Formula	Space group	Functional	Result
tetragonal ZnP₂	-	r2SCAN + SOC	intrinsic S at 900 K 34 μV K⁻¹
ordered ZrTe₀.₅S₁.₅	C2/m	HSE06 + SOC	thermopower S at room temperature (undoped, direction of second-highest electrical conductivity) 46 μV K⁻¹; thermopower S at 600 K (undoped, direction of second-highest electrical conductivity) -3 μV K⁻¹